Crystal	Symmetry	Functional	Reciprocal of the direction-averaged inverse hole effective mass [m_e]	E_mix (ref. BaSr₃O₄ and BaCa₃O₄, both Cmmm) [meV per atom]
BaSr2CaO4	Cmmm	SCAN+rVV10	1.087	-3.562